Computed values

With r²SCAN+rVV10, we obtain for a substitutional zinc impurity at the indium site in tetragonal ordered Al0.5In0.5 (space group P4/mmm, #123) (substitution level 1/16) a ΔE_sub of 0.0 eV. Calculations on a neutral Zr vacancy (next to 6 N) in HfZr2CN2 (space group P3m1) (24-atom cell, from the pure elements) with DFT (PBEsol) yield an energy of formation of 3.9 eV. Calculations on a neutral Si vacancy (next to 3 Co, 4 Ir and 6 Si) in IrCoSi2 (space group P21) (32-atom cell, from the pure elements) with DFT (PBE) yield an energy of formation of 1.6 eV. Calculations on monoclinic ordered Na0.5Li0.5Ga4 (space group C2/m, #12) with DFT (PBEsol) yield a minimum interatomic distance of 2.441 angstrom. With r²SCAN+rVV10, we obtain for tetragonal Se3S5 (space group I4/mmm, #139) a density of states N(E) averaged over approximately E_F ± 0.4 eV of 0.497 states/eV per atom. Calculations on rhombohedral TiSi4C5 (space group R3m, #160) with DFT (PBEsol) yield a cell volume per atom of 11 Å³/atom. Calculations on a neutral phosphorus vacancy (next to 2 Al and 2 Ga) in orthorhombic AlGaInP3 (space group Imm2, #44) (relative to the pure elements, supercell of 30 atoms) with DFT (PBE) yield an energy of formation of 3.8 eV. Calculations on a neutral Zn-on-Mg antisite (site 1 of 2) in Mg2Zn5O7 (space group R3m) (42-atom cell, from the pure elements) with DFT (r2SCAN) yield an energy of formation of 2.4 eV. Calculations on the (010) surface of monoclinic ordered Ga0.5Al0.5Sb (space group Cm, #8) (slab thickness = 11.2 Å) with DFT-LDA (remark: doubtful: it includes the strain energy of another functional's geometry) yield a surface energy of 0.6 J m-2. With r²SCAN+D3(BJ), we obtain for a sheet of In2TeSe (space group Pmn21) (1 layer) a formation energy from the elements of -0.5 eV atom⁻¹. Calculations on trigonal Pb2CdCl6 (space group P-31m, #162) with PET-OMat-S (machine-learned potential) yield a formation energy from the elements of -1.3 eV atom⁻¹. Calculations on rhombohedral SnZnSc2O6 (space group R3, #146) with DFT (r2SCAN) yield a computed maximum gap around the Fermi energy of 3.659 eV and a computed energy separation between the highest filled and lowest empty states of 3.659 eV. With hybrid DFT (HSE06), we obtain for rhombohedral ordered InSe0.5S0.5 (space group R3m, #160) a computed E_gap of 1.4 eV. With PET-MAD-S 1.6 (machine-learned potential), we obtain for trigonal Nb3TiHf2N6 (space group P3m1, #156) an incompressibility of 250 GPa. Calculations on the (010) surface of monoclinic Al2GaInSb4 (space group Cm, #8) (slab thickness = 8.8 Å) with DFT-LDA yield an electron affinity (EA) of 4.1 eV. Calculations on L10 CuNi with DFT (PBE) yield a mean Fermi speed of 2.904 10⁵ m/s. Calculations on the (001) surface of C54 TiSi2 (space group Fddd) (8.5 Å film) with PET-OMat-S (machine-learned potential) yield a surface energy of 1.7 J m-2. Calculations on a neutral In-on-As antisite in In2PAs (space group P-4m2) (32-atom cell) with DFT (PBE) yield a mean outward displacement of first-shell atoms from the defect site of 0.117 angstrom and a largest displacement magnitude among host-lattice atoms of 0.181 angstrom. Calculations on N substituting for O in calcite CaCO3 (space group R-3c) (1 in 24) with r²SCAN+rVV10 yield a total spin magnetic moment of the cell of 1 Bohr magnetons and a largest on-site spin moment of 0.371 Bohr magnetons. With DFT (r2SCAN), we obtain for the neutral oxygen interstitial in hexagonal NbTa2N3 (space group P-62c, #190) (calculated in a cell of 36 atoms) a density of states N(E) averaged over approximately E_F ± 0.4 eV of 0.093 states/eV per atom. Calculations on an ultrathin sheet of monoclinic TiHfSe2Te2 (space group Pm, #6) (1-layer) with rev-vdW-DF2 yield a density of states N(E) averaged over approximately E_F ± 0.2 eV of 0.333 states/eV per atom. Calculations on a neutral zirconium vacancy in a sheet of ZrPI (relative to the pure elements, supercell of 36 atoms) with MACE-MPA-0 (machine-learned potential) yield an energy of formation of 4.0 eV. With PET-OMat-S (machine-learned potential), we obtain for a neutral N vacancy (site 8 of 8) in GeSi5N8 (space group Pm) (28-atom cell, from the pure elements) an energy of formation of 3.1 eV. Calculations on monoclinic ordered Ta1.5Nb0.5O5 (space group Pm, #6) with revPBE (remark: doubtful: it includes the strain energy of another functional's geometry) yield a formation energy from the elements of -2.7 eV atom⁻¹. Calculations on the (11-20) surface of trigonal GaInNAs (space group P3m1, #156) (slab thickness = 5.6 Å) with DFT (PBE) (remark: doubtful: it includes the strain energy of another functional's geometry) yield a surface energy of 0.6 J m-2. Calculations on a substitutional bromine impurity at the selenium site in rhombohedral Pb4S2SeTe (space group R3m, #160) (substitution level 1/4) with PET-OMat-S (machine-learned potential) yield a ΔE_sub of -0.3 eV. Calculations on the (10-10) surface of rhombohedral ordered PbS0.75Se0.25 (space group R-3m, #166) (slab thickness = 6.2 Å) with hybrid DFT (HSE06) yield a computed E_gap of 0.8 eV. Calculations on trigonal MoVN2 (space group P-3m1, #164) with PET-OMAD-S (machine-learned potential) yield a formation energy from the elements of -1.0 eV atom⁻¹. Calculations on the (100) surface of tetragonal Cu2SrGe2 (space group I4/mmm, #139) (slab thickness = 4.2 Å) with optB88-vdW yield a computed E_gap of 0.0 eV. Calculations on monoclinic Al10CuLiO16 (space group P2/m, #10) with PBE+D3(BJ) yield a computed maximum gap around the Fermi energy of 0.616 eV and a computed energy separation between the highest filled and lowest empty states of 0.601 eV. With DFT-LDA, we obtain for the (110) surface of tetragonal NiCoFe2 (space group P4/mmm, #123) (slab thickness = 4.1 Å) a computed E_gap of 0.0 eV. Calculations on a substitutional titanium impurity at the antimony site (site 1 of 2) in hexagonal GeSb4Te7 (25% Ti doping) with DFT-LDA yield a total spin magnetic moment of the cell of 1 Bohr magnetons and a largest on-site spin moment of 0.836 Bohr magnetons.